With HSE06 on r²SCAN geometries, we obtain for cubic ZnS (F-43m) with In on 6.25% of the Zn sites (1.6×10²¹ cm⁻³) (periodic array of neutral dopants, at the undoped r2SCAN lattice, no spin-orbit coupling) (remark: not checked against measurements) a theoretical In s in-gap level position (majority spin, mean) relative to the valence band maximum of 2.84 eV, a theoretical lower band edge of the majority-spin In s defect band within the gap, above EV of 2.75 eV, a theoretical top of the majority-spin In s level in the gap above the valence band edge of 2.87 eV, a filling of the majority-spin In s level in the gap of 100 % and an In character of the majority-spin In s level in the band gap of 43 %.